{"compound": "(0001)-oriented hexagonal La₂O₃ with a hydroxylated surface carrying 10.0 OH sites per nm²", "system": "I atom (bonded to 2 La of the surface; accepting 2 H bonds from O) of reacted SiH2I2 (split into H2ISi (on O) and I (on La)), surface coverage 0.83 nm⁻²", "method": "r2SCAN on r2SCAN+rVV10 geometries", "remark": "one of several forms of this termination; the surface is metastable, as it has a lower form; other products may be lower", "Bader charge on I in the ground state [e]": -0.74}